| Crystal | Space group | Case | Theory | Result | experimental value |
|---|---|---|---|---|---|
| ordered YSc0.5In0.5N2 | R3m, #160 | - | DFT (PBEsol) | ΔH_f -1.40 eV atom⁻¹ | - |
| 2H-InAs (10-10) surface | - | 15.1 Å film | DFT (PBE) | electron affinity 4.50 eV | InAs (zincblende, F-43m): electron affinity 4.9 eV (298 K) |